awaruite (Ni3Fe), +1.2% equibiaxial strain in (001); CHGNet 0.3.0 (machine-learned potential); E_strain: 0.904 meV atom⁻¹; half-trace of the in-plane stress tensor (compression negative): 0.971 GPa